Simulation summary

According to HISS, N occupying the oxygen site in underdense a-InGaZnO4 (ρ = 5.53 g cm⁻³) (O site, d(O–Ga) = 1.81, 1.90 Å and d(O–In) = 2.14 Å in the pristine structure, E_F = E_CBM, chemical potentials from ½N2 and ½O2) (remark: a learned potential made the glass; not checked against measurements, and a related check on crystals missed; one site in one model) has a formation energy in charge state +1 of 6.68 eV and a formation energy in charge state -1 of 3.93 eV.
At the RPBE//rev-vdW-DF2 level, Zn(C2H5)* on Mo(110) (remark: the same calculation in rev-vdW-DF2 missed its lab check) shows a formation energy E_f with respect to solid zinc and gaseous CH4 and H2 of 1.15 eV.
At the HISS level, amorphous In-Zn-O (In:Zn = 5:1) containing one interstitial N2 molecule (at the edge of a void, where it stays intact as N2 at net charge 0, one N attached to In at 2.53 Å and the other with no metal neighbor, electron chemical potential at the CBM, N2 gas reservoir) (remark: a learned potential made the glass; not checked against measurements; without dispersion; one site in one model) shows a formation energy in charge state 0 of 1.09 eV.
According to optB88-vdW//rev-vdW-DF2, Sc(CH3NCH2) adsorbed on Al/Sc-terminated Al3Sc(111) (remark: the same calculation in rev-vdW-DF2 missed its lab check) has a formation energy ΔE_f with respect to solid scandium and gaseous CH4, NH3 and H2 of 0.99 eV.
At the RPBE//rev-vdW-DF2 level, atomic O adsorbed on Rh(211) precovered with 1.7 hfac per nm² (1.78 nm² cell, hfac: hexafluoroacetylacetonate) (remark: the same calculation in rev-vdW-DF2 missed its lab check on clean surfaces; the search may have missed a lower arrangement of the layer) shows a ΔE_form (ref. H2O(g) and H2(g)) of 0.39 eV.
According to optB86b-vdW on r2SCAN geometries, a neutral carbon vacancy defect (Vac_{C}) in NbC (columbium carbide) in Fm-3m, No. 225 (chemical potentials bounded by the elemental phases or spontaneous vacancy formation, competing compounds not considered) (remark: not checked against measurements) has a defect formation energy (Nb-rich) of 0.00 eV and a defect formation energy (C-rich) of 0.12 eV.
According to rev-vdW-DF2, CCH2OH adsorbed on Ir(111) (remark: this method missed its lab check) has an E_f [CH4(g)/H2O(g)/H2(g) reference] of 1.60 eV.
According to RPBE//rev-vdW-DF2, C2 adsorbed on Ru(0001) precovered with 7.9 CO per nm² (1.02 nm² cell) (remark: the same calculation in rev-vdW-DF2 missed its lab check on clean surfaces) has a ΔE_form (ref. CH4(g) and H2(g)) of 4.62 eV and an E_ads − E_ads(clean surface), positive if weaker of 1.03 eV.
According to HISS, interstitial O in amorphous In-Ga-Zn oxide (In:Ga:Zn = 2:3:1) (at a site where it rests at charge 0 as a peroxide ion, with O bonded to Ga at 1.89 Å, In at 2.37 Å, and O bonded to Ga at 1.94 Å, In at 2.20 Å, Fermi level at the conduction band minimum, against ½O2) (remark: a learned potential made the glass; not checked against measurements, and a related check on crystals missed; one site in one model) has a formation energy in charge state 0 of 0.95 eV and a formation energy in charge state -2 of -1.43 eV.
At the optB88-vdW//rev-vdW-DF2 level, CH3CH(CH3)NC(CH3)NC(CH2)CH3 adsorbed on Ni-terminated δ-Ni2Si(100) (axes b < a < c) (remark: the same calculation in rev-vdW-DF2 missed its lab check) shows an E_f [CH4(g)/NH3(g)/H2(g) reference] of 5.52 eV.
At the HSE06 (relaxed in HSE06) level, a single H2O inserted into amorphous In-Ga-Zn oxide (2:1:2 cation ratio) as an intact molecule or an OH pair (at a site beside a void where it rests at charge 0 as two hydroxyls, with O bonded to Zn at 2.09 Å, In at 2.25 Å, In at 2.29 Å, and O bonded to Zn at 1.95 Å, In at 2.30 Å, Fermi level at the conduction band minimum, against water vapour) (remark: a learned potential made the glass; not checked against measurements, and a related check on crystals missed; without dispersion; one site in one model) shows a formation energy in charge state 0 of -1.16 eV.
At the rev-vdW-DF2 level, SiCH2CHCH2 surface species on a CoSi2(111) slab with silicon termination (remark: this method missed its lab check) shows an E_f [CH4(g)/SiH4(g)/H2(g) reference] of 2.02 eV.
At the rev-vdW-DF2 level, dmap adsorbed on Al-terminated θ-CuAl2(001) precovered with 2.7 dmap per nm² (1.83 nm² cell, dmap: 1-dimethylamino-2-propoxide) (remark: this method missed its lab check on clean surfaces; the surface itself rearranges; the layer rearranges into a higher form than its reference, and a lower one may exist; the search may have missed a lower arrangement of the layer) shows a formation energy relative to CH4(g), H2O(g), NH3(g) and H2(g) of 4.18 eV.
At the rev-vdW-DF2 level, the H adatom on Co/Si-terminated CoSi(100) at an initial Si adatom coverage of 12.8 nm⁻² (slab area 1.17 × 10⁻¹⁴ cm² per cell) (remark: this method missed its lab check on clean surfaces; the surface itself rearranges) shows an E_form (ref. H2(g)) of -0.20 eV and an E_ads − E_ads(clean surface), positive if weaker of 0.02 eV.
According to HISS, O-site N in amorphous In-Ga mixed oxide ([In]:[Ga] = 3:1) (O site with d(O–Ga) = 2.01 Å and d(O–In) = 2.07, 2.08, 2.28 Å in the defect-free cell, ε_F at CBM, μ = ½E(N2) and ½E(O2)) (remark: a learned potential made the glass; not checked against measurements, and a related check on crystals missed; one site in one model) has a formation energy in charge state +1 of 5.91 eV and a formation energy in charge state -1 of 3.74 eV.
According to r2SCAN+rVV10//rev-vdW-DF2, CH3N(CH2)CH3 surface species on a RuAl(100) slab with aluminum termination (remark: the same calculation in rev-vdW-DF2 missed its lab check) has an E_f [CH4(g)/NH3(g)/H2(g) reference] of 2.16 eV.
At the RPBE//rev-vdW-DF2 level, CH2CH adsorbed on the NiSi (010) facet terminated by nickel and silicon (b axis shortest, c axis longest) (remark: the same calculation in rev-vdW-DF2 missed its lab check) shows a ΔE_form (ref. CH4(g) and H2(g)) of 2.10 eV.
At the r2SCAN+rVV10 level, interstitial H near the interface of h-BN on monolayer MoS2 (0.5 Å into the h-BN from interface 1, bonded to 1 N at charge +1, bonded to 1 S at charge -1, Fermi level at the VBM of monolayer MoS2, against H2 molecules) (remark: one site in one model; not converged with the cell's size; not checked against measurements) shows a defect formation energy in charge state +1 of -0.38 eV and a defect formation energy in charge state -1 of 3.18 eV.
At the rev-vdW-DF2 level, CCHCHCCHC adsorbed on Co(0001) (remark: this method missed its lab check) shows a ΔE_form (ref. CH4(g) and H2(g)) of 6.92 eV.
According to RPBE//rev-vdW-DF2, SiHN(CH3)2* on TiSi2(131) (C54 phase, Si/Ti termination, cell with a < b < c) (remark: the same calculation in rev-vdW-DF2 missed its lab check) has a formation energy relative to CH4(g), NH3(g), SiH4(g) and H2(g) of 1.03 eV.
According to RPBE//rev-vdW-DF2, oxygen adatom on the silicon-terminated Mo3Si(110) surface (remark: the same calculation in rev-vdW-DF2 missed its lab check) has a ΔE_form (ref. H2O(g) and H2(g)) of -0.25 eV.
At the r2SCAN+rVV10//rev-vdW-DF2 level, Mo(OH)Cl4 adsorbed on the (110) facet of tetragonal-phase MoSi2 terminated by molybdenum and silicon (remark: the same calculation in rev-vdW-DF2 missed its lab check) shows a formation energy ΔE_f with respect to solid molybdenum and gaseous HCl, H2O and H2 of -6.39 eV.
According to r2SCAN+rVV10//rev-vdW-DF2, Al(CH3CH(CH2)CH3)Cp adsorbed on Al/Rh-terminated RhAl(110) (remark: the same calculation in rev-vdW-DF2 missed its lab check) has a formation energy E_f with respect to solid aluminum and gaseous CH4 and H2 of 6.47 eV.
At the r2SCAN+rVV10//rev-vdW-DF2 level, cyclo[C(CH2CH3)(SiCl2)CHCHCHCH] adsorbate on the Si-terminated (111) surface of NiSi2 (remark: the same calculation in rev-vdW-DF2 missed its lab check) shows a formation energy relative to CH4(g), SiH4(g), HCl(g) and H2(g) of 4.75 eV.